formula  symmetry  case  functional  remark  result
alpha-Al2O3  R-3c  Si on Al's site next to interstitial O, charge 0, spin 1/2, about C1 symmetry  PBEsol on HSE06 geometries  this charge is never the stable one  total aluminum spin population -0.01 electrons; total oxygen spin population 1.00 electrons; total silicon spin population 0.01 electrons
wurtzite AlN  P6₃mc, hexagonal  gallium-zinc pair (Ga_Al–Zn_Al), Q = 0, S = 1/2, point group ~Cs  r2SCAN on HSE06 geometries  -  total aluminum spin population 0.00 electrons; total gallium spin population 0.00 electrons; total nitrogen spin population 0.94 electrons; total zinc spin population 0.06 electrons